First-principles data

We ran HISS on orthorhombic Sc2Pd2Ga in No. 71 and found that its density of states within about 0.2 eV of the Fermi level is 0.425 states/eV per atom.

When the (010) surface plane of orthorhombic WPt2Ge3 in No. 26 (slab thickness = 9.3 Å) is calculated with HSE12s, the density of states within about 0.2 eV of the Fermi level is 0.481 states/eV per atom.

We ran r2SCAN meta-GGA on the (110) surface plane of tetragonal HfPd4Au4 in No. 139 (slab thickness = 12.2 Å) and found that its density of states within about 0.2 eV of the Fermi level is 0.268 states/eV per atom.

We ran optB88-vdW on the (11-20) surface plane of hexagonal TaMoN2 in No. 187 (slab thickness = 5.7 Å) and found that its density of states within about 0.2 eV of the Fermi level is 0.446 states/eV per atom.

When the (101) surface plane of tetragonal Pt4AgCu5 in No. 123 (slab thickness = 8.1 Å) is calculated with DFT (PBEsol), the density of states within about 0.2 eV of the Fermi level is 0.803 states/eV per atom.

We ran HSE06 hybrid DFT on the (100) surface plane of tetragonal Fe2MnGeN in No. 140 (slab thickness = 7.7 Å) (remark: not the ground state) and found that its density of states within about 0.2 eV of the Fermi level is 0.260 states/eV per atom, its spin polarisation near the Fermi level is -2.03 % and its largest spin moment on one atom is 3.215 μB.

We ran DFT (PBEsol) on the (100) surface plane of monoclinic TaNb2Al9 in No. 12 (slab thickness = 8.6 Å) and found that its density of states within about 0.2 eV of the Fermi level is 0.810 states/eV per atom.

We ran DFT (PBEsol) on the (110) surface plane of tetragonal Ti3TaIn2 in No. 123 (slab thickness = 7.0 Å) and found that its density of states within about 0.2 eV of the Fermi level is 1.338 states/eV per atom.

When the (101) surface plane of tetragonal Hf4FeSi in No. 124 (slab thickness = 8.2 Å) is calculated with r2SCAN meta-GGA, the density of states within about 0.2 eV of the Fermi level is 0.958 states/eV per atom.

When the (110) surface plane of orthorhombic VSnS4 in No. 74 (slab thickness = 7.4 Å) is calculated with DFT-LDA, the density of states within about 0.2 eV of the Fermi level is 0.406 states/eV per atom and the largest spin moment on one atom is 1.251 μB.

When the (001) surface plane of orthorhombic TaNb11 in No. 71 (slab thickness = 14.8 Å) is calculated with r²SCAN+SOC, the density of states within about 0.2 eV of the Fermi level is 1.013 states/eV per atom.

When the (101) surface plane of tetragonal GdFe2B2 in No. 139 (slab thickness = 10.0 Å) is calculated with r2SCAN meta-GGA (remark: doubtful: this method may have relaxed the cell to another structure than the given one), the density of states within about 0.2 eV of the Fermi level is 0.333 states/eV per atom and the spin polarisation near the Fermi level is 39.45 %.

We ran r2SCAN meta-GGA on the (100) surface of Hf2Te3 in P21/m (13.9 Å film) (remark: doubtful) and found that its density of states within about 0.2 eV of the Fermi level is 0.218 states/eV per atom.

When the (100) surface plane of tetragonal ordered Ca3Ga0.5Al0.5 in No. 139 (slab thickness = 13.1 Å) is calculated with vdW-DF-cx (remark: doubtful), the density of states within about 0.2 eV of the Fermi level is 0.896 states/eV per atom.

We ran DFT (PBEsol) on a (11-20) slab of Ba3Au (around 14 angstroms thick, outermost gold swapped out for copper) and found that its density of states within about 0.2 eV of the Fermi level is 1.272 states/eV per atom.

We ran r2SCAN meta-GGA on a (101) slab of BaMgAu (ca. 12 Å thick, in the ordered crystal's own setting, outermost Au sites occupied by Ge) and found that its density of states within about 0.2 eV of the Fermi level is 0.651 states/eV per atom.

We ran HSEsol on the (110) surface of WAg in Cmme (10.3 Å film) and found that its density of states within about 0.2 eV of the Fermi level is 0.425 states/eV per atom.

We ran vdW-DF-C09 on the (101) surface plane of tetragonal MnAu4Ag in No. 123 (slab thickness = 12.5 Å) (remark: not the ground state) and found that its density of states within about 0.2 eV of the Fermi level is 0.370 states/eV per atom and its largest spin moment on one atom is 4.120 μB.

When the (001) surface of LaCoO3 in Pnma (8.1 Å film) is calculated with r2SCAN meta-GGA, the density of states within about 0.2 eV of the Fermi level is 0.227 states/eV per atom, the spin polarisation near the Fermi level is -58.86 % and the largest spin moment on one atom is 2.203 μB.

We ran DFT-LDA on orthorhombic Ga3NPSb in No. 44 and found that its density of states within about 0.2 eV of the Fermi level is 0.191 states/eV per atom.

We ran r2SCAN meta-GGA on the (001) surface plane of orthorhombic VNiGe in No. 62 (slab thickness = 14.0 Å) and found that its density of states within about 0.2 eV of the Fermi level is 0.780 states/eV per atom.

We ran DFT (PBEsol) on tetragonal Mg4Rh5Ge in No. 123 and found that its density of states within about 0.2 eV of the Fermi level is 0.475 states/eV per atom, its shear modulus (Hill average) is 69.78 GPa, its Young's modulus (Hill average) is 179.7 GPa, its elastic constant C11 is 233.1 GPa, its elastic constant C12 is 105.3 GPa and its elastic constant C13 is 100.1 GPa.

When the (11-20) surface plane of hexagonal Hf3O in No. 182 (slab thickness = 5.5 Å) is calculated with DFT (PBEsol), the density of states within about 0.2 eV of the Fermi level is 0.924 states/eV per atom.

When the (110) surface plane of cubic Mn2IrSi in No. 216 (slab thickness = 4.1 Å) is calculated with DFT-LDA, the density of states within about 0.2 eV of the Fermi level is 0.874 states/eV per atom, the spin polarisation near the Fermi level is -50.76 % and the largest spin moment on one atom is 3.864 μB.

We ran vdW-DF-cx on orthorhombic Ga2AlN2As in No. 44 and found that its density of states within about 0.2 eV of the Fermi level is 0.096 states/eV per atom.

We ran r2SCAN meta-GGA on the (11-20) surface plane of trigonal Sc3HfC2S2 in No. 156 (slab thickness = 5.1 Å) (remark: doubtful) and found that its density of states within about 0.2 eV of the Fermi level is 0.409 states/eV per atom.

We ran r2SCAN meta-GGA on a (001) slab of Pd2Al (around 15 angstroms thick, outermost palladium swapped out for platinum) (remark: doubtful) and found that its density of states within about 0.2 eV of the Fermi level is 0.274 states/eV per atom.

When the (101) surface plane of tetragonal Sc4Co in No. 87 (slab thickness = 11.9 Å) is calculated with DFT-LDA, the density of states within about 0.2 eV of the Fermi level is 1.367 states/eV per atom.

We ran HSEsol on orthorhombic Ca2Zn3 in No. 71 and found that its density of states within about 0.2 eV of the Fermi level is 0.466 states/eV per atom.

When monoclinic ordered InAs0.4Sb0.6 in No. 12 is calculated with HSE06 hybrid DFT, the density of states within about 0.2 eV of the Fermi level is 0.455 states/eV per atom.

We ran AM05 on the (10-10) surface plane of trigonal Ti2C in No. 164 (slab thickness = 10.5 Å) and found that its density of states within about 0.2 eV of the Fermi level is 1.004 states/eV per atom.

We ran HSE06 hybrid DFT on the (101) surface plane of tetragonal La3Zn2 in No. 139 (slab thickness = 11.0 Å) and found that its density of states within about 0.2 eV of the Fermi level is 0.834 states/eV per atom.